Bi5SbSe3Te3 [P3m1]
functional: rVV10
compression modulus: 37 GPa